Calculated properties

magnesium cadmium telluride Mg₃CdTe₄ (space group P4̄3m), Ta interstitial, alloy with an ordered atomic arrangement; DD-RSH-CAM (remark: a lower state may be missing; this method missed its lab check on levels); zero-phonon line (ZPL) for hole capture at q = +1 2.27 eV; relaxation energy for hole capture in charge state +1 0.42 eV; avg. phonon energy (h⁺ capture at q = +1) 19 meV; lower bound to the Huang-Rhys S factor for hole capture at a centre in charge state +1 22.4; classical activation energy for non-radiative capture of a hole by the defect with charge +1 2.03 eV; PL band maximum ħω_max for radiative capture of a VBM hole in charge state +1 1.85 eV